Within hybrid DFT (HSE06), V2Co2Zn (space group P4/mbm, #127) is found to have a near-Fermi-level density of states (DOS, window half-width ≈ 0.4 eV) of 0.415 states/eV per atom.

Within HSEsol, Na4SnSe4 (space group P-421c) is found to have a calculated energy band gap of 2.37 eV. Experimentally, Na4SnSe4 (tetragonal) has a band gap of 2.17 eV (single crystal).

Neutral antisite Hf on the Te sublattice (next to 3 Hf) in HfPtTe4 (space group P-3m1, #164) (24 atoms per supercell, pure elements as reference) was studied in rVV10, where its formation enthalpy equals 3.76 eV.

Within DFT (LDA), NpS (0 0 1) (space group Fm-3m, #225) (8.1 Å thick) (remark: doubtful: the cell isn't fully relaxed) is found to have a vacuum work function of 3.13 eV.